Computed values

| Compound | System | Functional | Remark | Isotropic ¹⁷O hyperfine coupling [MHz] | Principal ¹⁷O hyperfine value (smallest in size) [MHz] | Principal ¹⁷O hyperfine value (middle in size) [MHz] | Principal ¹⁷O hyperfine value (largest in size) [MHz] |
|---|---|---|---|---|---|---|---|
| amorphous InGaZnO4 | O atom (neighbours Ga at 1.85 Å (which has 4 O), In at 2.18 Å (6 O), In at 2.26 Å (6 O), In at 2.64 Å (4 O); 2.97 Å from the defect) at an O vacancy (charge +1; the missing O was bonded to 2 In and 1 Ga; nearest metals In at 1.9 Å, In at 2.0 Å, Ga at 2.6 Å, Ga at 2.7 Å and In at 3.5 Å) | HSE06 on r²SCAN geometries | not checked against measurements; a learned potential made the glass | -39.4 | -32.2 | -32.3 | -53.7 |